Within r2SCAN+rVV10, a surface Hf atom (bonded to 6 O, and to F of the adsorbate; 1.1 Å below the adsorbate-free surface's top heavy atom) beside intact adsorbed XeF2 on hydroxylated monoclinic HfO2(001), with 7.6 bridging OH per nm² (coverage 0.95 per nm²) (remark: at best metastable, as a reacted form is lower) is found to have a shortest bond length Hf-O of 1.98 Å, a longest bond length Hf-O of 2.23 Å and a bond length Hf-F (to the adsorbate) of 2.35 Å.